formula  space group  system  functional  remark  result
product complex for HfCl<sub>4</sub> + Si(OSiH<sub>3</sub>)<sub>3</sub> → HfCl<sub>3</sub> + SiCl(OSiH<sub>3</sub>)<sub>3</sub> in the gas phase  -  doublet; second reactant: a molecular model of an E′ centre, which is a threefold Si with an unpaired electron; surface modeled: silica  PW6B95-D3(BJ)//ωB97X-D3(BJ)  not checked against measurements; strong spin-orbit coupling is left out  H(298 K) − ΣH(free reactants, 298 K) -57.0 kJ mol⁻¹
amorphous In-Zn-O with In:Zn = 1:1  -  mean spectrum of 8 random O atoms, quenched structure 1, no defects, broadening of 1 eV, energy axis shifted so the ZnO peak matches experiment  r²SCAN with a full core hole  such values missed their lab check; a learned potential made the glass  O K-edge absorption onset at a cross section of 0.25 Mb 531.43 eV; O K-edge absorption centroid position in the 528–548 eV window 538.36 eV; O K-edge NEXAFS peak position (1st of 2) 533.4 eV; E<sub>peak</sub> (O K-edge XAS, 2nd of 2 peaks) 538.2 eV
initially clean m-HfO<sub>2</sub>(-111) with an adsorbed HBr density of 0.8 × 10¹⁴ cm⁻²  -  1.31 nm^2 surface supercell  r²SCAN+rVV10  -  initial mean Bader charge of surface O later bonded to 1 added H -1.25 e; mean atoms-in-molecules (AIM) Bader charge after the modification for surface O having 1 added H in its coordination shell -1.30 e; mean O–Hf back-bond length before modification, for back bonds that stay intact, surface O bonded to 1 of the added H 1.968 Å; average backbond length to Hf after the modification for surface O bound to 1 of the added H (intact backbonds only) 2.157 Å
InGaZnO4  P2/m  vacancy of In next to interstitial H, Ga and Zn ordered in rows, charge -1, spin 1/2, on the In site with 6 O at a mean 2.19 Å, about Cs symmetry, nucleus: Ga with 5 O at 1.87 to 2.17 Å, 4.8 Å from the atom with the most spin, mean of 2 alike  hybrid DFT (HSE06)  the isotropic part lacks core polarization  principal value of A(⁶⁹Ga) closest to zero -2.67 MHz; middle principal value of A(⁶⁹Ga) by magnitude -3.27 MHz; ⁶⁹Ga principal hyperfine coupling constant (largest in magnitude) -3.33 MHz
dissociation of [Zn(C<sub>3</sub>H<sub>3</sub>O<sub>4</sub>)(H<sub>2</sub>O)<sub>5</sub>]⁺ into [Zn(C<sub>3</sub>H<sub>2</sub>O<sub>4</sub>)(H<sub>2</sub>O)<sub>4</sub>], H<sub>2</sub>O and H⁺ in water  -  ligand, in any protonation state: malonate  r²SCAN-D4/SMD//B3LYP-D4 with 12 explicit outer waters  the same calculation in ωB97M-V/SMD missed its lab check; the method's mean absolute error on like measurements is 2.6 log units  acid dissociation constant (pKa) at 25 °C 0.0
elementary step cyclo[C(CH<sub>3</sub>)CH<sub>2</sub>CH<sub>2</sub>CH<sub>2</sub>CH<sub>2</sub>]* → cyclo[C(CH<sub>3</sub>)CH<sub>2</sub>CH<sub>2</sub>CH<sub>2</sub>CH]* + H* on the Rh(211) surface  -  -  harmonic transition-state theory on RPBE//rev-vdW-DF2  -  log10 k<sub>f</sub>(200 °C) in s⁻¹ 13.0; log10 k<sub>f</sub>(300 °C) in s⁻¹ 13.0; log10 k<sub>f</sub>(400 °C) in s⁻¹ 13.0; log10 k<sub>b</sub> (s⁻¹ per site, unit coverages) at 300 °C 6.9
reaction Al(CH3CH(CH2)CH3)(N(CH3)2)* → Al(CH3CH(CH2)CH3)* + N(CH3)2* on Al-terminated Al3Ta(110)  -  -  RPBE//rev-vdW-DF2  -  intrinsic activation energy of the surface step, from the adsorbed reactant 0.90 eV
the reaction SiH3N(CH3)2* → N(CH3)2* + SiH3* on Si-terminated C54-TiSi2(111)  -  -  harmonic transition-state theory on RPBE//rev-vdW-DF2  only an estimate, as no saddle converged  log10 k<sub>f</sub>(200 °C) in s⁻¹ 8.8; log10 k<sub>f</sub>(300 °C) in s⁻¹ 9.5; log10 k<sub>f</sub>(400 °C) in s⁻¹ 9.9; log10 k<sub>b</sub> (s⁻¹ per site, unit coverages) at 300 °C 9.5; log10 of the reaction probability per incident gas molecule at 300 °C -8.9
two-layer HfS<sub>2</sub> slab with parallel orientation and AbC-AbC stacking order  -  sites labeled bottom to top, uppercase for anions and lowercase for cations  rev-vdW-DF2  not checked against measurements  E<sub>v</sub> vs. top-surface vacuum level -6.492 eV; E<sub>C</sub> − E<sub>vac</sub>,top -5.381 eV
ditungsten carbide (W<sub>2</sub>C)  P-31m  dissolved Ag, rich conditions defined by equilibrium with the elemental solids or by vacancy formation energies falling to zero, other intermetallic or compound phases disregarded  RPBE on r²SCAN geometries  not checked against measurements  equilibrium interstitial diffusion activation energy Q in the W-rich limit, measured from its lowest-energy site 5.17 eV; equilibrium interstitial diffusion activation energy Q in the C-rich limit, measured from its lowest-energy site 5.22 eV
SiH<sub>2</sub>Cl<sub>2</sub> + HCOOH → SiHCl<sub>2</sub>OCHO + H<sub>2</sub> (gas-phase protonolysis)  -  -  ωB97M-V//ωB97X-D3(BJ)  -  transmission coefficient κ (Eckart tunneling, highest TS, 100 °C) 1.8; transmission coefficient κ (Eckart tunneling, highest TS, 200 °C) 1.4; transmission coefficient κ (Eckart tunneling, highest TS, 300 °C) 1.3; transmission coefficient κ (Eckart tunneling, highest TS, 400 °C) 1.2
amorphous In-Ga-Zn-O (In:Ga:Zn = 1:3:6)  -  Zn atom (bonded to 5 O; 3.69 Å from the defect) at an O vacancy holding two H (charge 0; as two H on metals; the missing O was bonded to 1 Ga and 3 Zn; nearest metals Ga at 1.9 Å, Zn at 2.0 Å, Zn at 2.0 Å, Zn at 2.3 Å and Ga at 3.4 Å)  DFT (r2SCAN)  not checked against measurements; a learned potential made the glass; with the core hole its sign may differ  initial-state Zn 1s core-level binding energy shift relative to the Zn average in the defect-free film -0.55 eV; defect-induced initial-state shift in the Zn 1s binding energy of the same atom -0.02 eV
single gas-phase pair of neutral O and Cl atoms  -  lowest electronic state found, interaction energy divided by the bare nuclear Coulomb repulsion  scalar-relativistic r²SCAN  not checked against measurements  screening function at an interatomic distance of 0.35 Å 0.162; screening function at an interatomic distance of 0.4 Å 0.133; screening function at an interatomic distance of 0.45 Å 0.111; screening function at an interatomic distance of 0.5 Å 0.0950; screening function at an interatomic distance of 0.6 Å 0.0688; screening function at an interatomic distance of 0.7 Å 0.0452
amorphous In-Ga-Zn-O (In:Ga:Zn = 1:4:1)  -  In atom (neighbours O at 2.05, 2.11, 2.12, 2.15 and 2.28 Å; nearest metal Ga at 3.01 Å; 2.59 Å from the defect) at an O vacancy (charge +1; the missing O was bonded to 3 In and 1 Ga; nearest metals Ga at 1.9 Å, In at 2.3 Å, In at 2.6 Å, In at 2.6 Å and Ga at 3.2 Å)  DFT (r2SCAN)  not checked against measurements; a learned potential made the glass; this method's Ga and In couplings were 30 to 70% too small in two measured radicals; the isotropic part lacks core polarization; this form is never the stable one in HSE06  Fermi contact term for ¹¹⁵In 139 MHz; principal ¹¹⁵In hyperfine coupling constant of least magnitude 135 MHz; ¹¹⁵In hyperfine interaction along the principal axis of second-strongest coupling 137 MHz; principal hyperfine parameter A<sub>ii</sub> of ¹¹⁵In (largest in magnitude) 146 MHz
hydrogenated amorphous silicon carbon nitride (SiCN:H) with 39 at.% H (model composition Si<sub>36</sub>N<sub>22</sub>C<sub>28</sub>H<sub>54</sub>)  -  reaction Si-H + H2S → Si-SH + H2 of one molecule with one Si-H bond, at one 1.5 Å bond picked for a low transition state, with the attacked Si bonded to 2 H, 1 N and 1 C, and the leaving H to 1 Si, with the molecule beside it, before it reacts  r²SCAN+rVV10  the glass is a bond-switching model  QTAIM charge of the attacked Si center 2.79 e; QTAIM charge of the leaving H atom -0.68 e; q<sub>Bader</sub>(S of the molecule) 0.07 e; net atomic charge of the transferred H from Bader analysis -0.03 e
(2×1) Si(001) with H termination everywhere else  -  band of the symmetric Si-H stretch of SiH3 bonded to Ge (2 modes per cell) at the reacting site after the step Si2H6(g) → SiH3* + SiH3* (at the two atoms of one dimer (bare Ge and bare Ge)), supercell cross-section 2.4 nm²  DFT (PBEsol)  not checked against measurements; the product may have lower forms  infrared intensity I<sub>⊥</sub> (per cell, field perpendicular to the surface plane) 35 km/mol
hcp Ru(0001) / about 10 Å of melt-quenched TaN / fcc Cu(111) junction  -  mean of 3 small samples, listed from the bottom up, matched at 12:13 surface cells, strained by up to 1.4%, each crystal's close-packed rows turned from the last one's by 16°  r²SCAN + Landauer transport  this method missed its lab check on sharp joins of pure metals; a learned potential made the glass  areal resistance 4.79 fΩ m²
the gas-phase abstraction Ru(CH2CHCHCH2)(PhEt) + OH → Ru(cyclo[C(CH2CH2)CHCHCHCHCH])(CH2CHCHCH2) + H2O  -  PhEt: ethylbenzene  ωB97M-V//ωB97X-D3(BJ)  -  transmission coefficient κ (Eckart tunneling, highest TS, 100 °C) 1; transmission coefficient κ (Eckart tunneling, highest TS, 200 °C) 1; transmission coefficient κ (Eckart tunneling, highest TS, 300 °C) 1; transmission coefficient κ (Eckart tunneling, highest TS, 400 °C) 1
Ni(CO)<sub>2</sub>⁻ + NH<sub>3</sub>⁺ ion-pair channel of gas-phase Ni(CO)<sub>2</sub>(NH<sub>3</sub>) under electron impact  -  -  r²SCAN-D4//ωB97X-D3(BJ)  not checked against measurements; the double hybrid and the other functionals disagree  thermochemical threshold E<sub>th</sub>(0 K) 10.27 eV
gaseous MoO(Me-amd)  -  name: (N,N'-dimethylacetamidinato)oxomolybdenum  ωB97X-D3(BJ)  -  r(Mo-O) 1.682 Å; centre-to-ligand Mo–N distance 2.132 Å; θ(N–Mo–N) 62 degrees; N–Mo–O angle 134 degrees
amorphous In-Ga-Zn oxide (In:Ga:Zn = 3:1:1)  -  O atom (bonded to 1 In and 2 Ga; 2.18 Å from the defect) at interstitial H (charge +1; as a hydroxyl; nearest metals In at 2.4 Å, In at 2.5 Å, In at 2.6 Å, Ga at 3.1 Å and In at 3.1 Å)  DFT (r2SCAN)  not checked against measurements; a learned potential made the glass; without the cell's charged background, about 0.2 eV higher per unit of positive charge; with the core hole its sign may differ  initial-state O 1s core-level binding energy shift relative to the O average in the defect-free film -0.06 eV; defect-induced initial-state shift in the O 1s binding energy of the same atom 0.12 eV
cleavage of the Si–Si bond in the Si cluster model SiH(SiH<sub>3</sub>)<sub>2</sub>-SiH<sub>3</sub> by aqueous H<sub>2</sub>F<sub>3</sub>⁻  -  microsolvated by 3 extra waters, 1 mol/L etchant, direct reaction without forming an adduct, not the most favorable path found  r²SCAN-D4/SMD//B3LYP-D4  this method missed its lab check  largest free energy barrier at 25 °C measured from the reactants or any preceding minimum 111.4 kJ mol⁻¹
CoCl<sub>2</sub>(10-14)  -  reaction Co(NH3)2* + 2 Cl* → Co vacancy + CoCl2(NH3)2(g) at a top Co atom (originally bonded to 5 Cl), 1.49 nm^2 surface supercell  HSE06-D3(BJ)//r²SCAN+rVV10  not checked against measurements; another spin state is close in energy  desorption energy of the volatile etch product 2.52 eV
OH-terminated disordered RuO<sub>2</sub> layer on Ru(0001) at 3.8 OH/nm², modelling native ruthenium oxide  -  reaction O-[C3H9Si]* + MoCl5 → O-MoCl4* + [C3H9Si]Cl at a full inhibitor layer of (dimethylamino)trimethylsilane (bound by SiMe3(NMe2) + H* → SiC3H9* + C2H7N; 2.5 per nm²), less one molecule per cell,, simulation cell cross-section 1.57 nm²  r²SCAN+rVV10  not checked against measurements; a surface atom is drawn up, over an unknown barrier; its electronic state is in doubt; one patch of a glass that a learned potential made; other bonds change too  reaction energy from the separated reactants to the adsorbed products -0.78 eV
decomposition of adsorbed CH<sub>2</sub>C to adsorbed CH<sub>2</sub> and adsorbed atomic carbon on Co/Si-terminated CoSi(100)  -  -  rev-vdW-DF2  -  breaking C–C bond length in the transition state 2.13 Å; magnitude of the imaginary frequency at the transition state in the rigid-slab approximation 348 cm⁻¹; net charge on the adsorbate at the saddle point (Bader partitioning) -2.29 e; zero-point energy contribution to the forward activation barrier -0.09 eV
reaction Ta(N(CH3)2)(NH)* → Ta(N(CH3)2)N* + H* on N-terminated ε-TaN(10-11)  -  -  r²SCAN+rVV10//rev-vdW-DF2  this method puts whole depositions too far uphill  ΔE of reaction with adsorbates at infinite separation -0.83 eV
Si–O bond-breaking reaction of Si(OH)<sub>3</sub>-OSn(OH)<sub>3</sub> (a molecular model of tin silicate) with HF and H<sub>3</sub>O⁺ acting together in water  -  3 more waters included explicitly, 1 mol dm⁻³ etchant with its components already associated, proceeds associatively  LC-ωPBE-D3(BJ)/SMD//B3LYP-D4  this method missed its lab check; the change with temperature is unreliable; the metal has fewer neighbors than in many solids, so may react far more easily than its film; the metal may hold too few waters; forms with a further bridge, which can be much lower, were left out  lg(k/s⁻¹) per bond from Eyring theory at 80 °C and c(preassociated etchant) = 1 mol/L 5.7
Mo2N  I41/amd  randomly placed N vacancies, 3.1 per 100 lattice sites, or 9% of the N sites, atoms at rest, averaged over directions  PBEsol + Kubo-Greenwood  not checked against measurements; the perfect host distorts too; even the perfect host changes shape in PBEsol, so it may not keep this structure  residual (zero-temperature) resistivity 55.4 micro-ohm cm; ρ<sub>res</sub>/c (c = defect concentration) 18 μΩ cm per % of sites
gas-phase ion-pair production with cation rearrangement (e⁻ + B(CF<sub>3</sub>)<sub>3</sub> → B(CF<sub>3</sub>)<sub>2</sub>⁺ + CF<sub>3</sub>⁻ + e⁻)  -  -  ωB97M-V//ωB97X-D3(BJ)  not checked against measurements  thermochemical threshold E<sub>th</sub>(0 K) 8.10 eV
single gas-phase pair of neutral Ti and Mo atoms  -  most stable electronic state found  scalar-relativistic r²SCAN  -  energy of the highest occupied orbital at an internuclear distance of 1.2 Å -3.64 eV; energy of the highest occupied orbital at an internuclear distance of 1.3 Å -3.01 eV; energy of the highest occupied orbital at an internuclear distance of 1.4 Å -2.62 eV; energy of the highest occupied orbital at an internuclear distance of 1.5 Å -2.39 eV; energy of the highest occupied orbital at an internuclear distance of 1.6 Å -3.52 eV; energy of the highest occupied orbital at an internuclear distance of 1.8 Å -3.91 eV
Al<sub>2</sub>SiO<sub>5</sub> with an amorphous structure  -  reaction Si-O + HF → Si-F + H-O of one molecule with one Si-O bond, one representative 1.64 Å Si–O bond in a 129° Si–O–Al linkage, with 4 O ligands on the attacked Si and 1 Si and 1 Al on the leaving O  r²SCAN+rVV10  this method missed its lab check on reaction energies; a learned potential made the glass; the search is unsure in glasses with a metal; the molecule splits at another bond first  reaction energy ΔE referenced to the isolated molecule and the bare glass, negative if favorable 0.11 eV
Ru  P63/mmc  interstitial Ru, Ru-Ru dumbbell on Ru's site, lowest such form found  DFT (PBEsol)  not checked against measurements  defect formation energy, ΔE<sub>f</sub> 8.56 eV